Simulation summary

- low-density a-InGaZnO4 (ρ = 5.53 g/cm³), In atom (neighbours O at 2.05, 2.18, 2.20 and 2.31 Å; nearest metal Zn at 3.04 Å; 1.93 Å from the defect) with the most spin in its sphere at an O vacancy with one H 2.4 Å away (charge 0; as H on metal; the missing O was bonded to 2 In and 1 Zn; the metals nearest to the vacant site are In at 1.9 Å, In at 2.3 Å, Zn at 2.4 Å, In at 3.2 Å and Zn at 3.3 Å): HSE06 on r²SCAN geometries (remark: a learned potential made the glass; this form is never the stable one in HSE06) spin-up minus spin-down s-electron count in the atomic PAW sphere 0.173 electrons, atomic p spin population (PAW sphere) 0.098 electrons, d-projected spin population within the atomic PAW sphere 0.006 electrons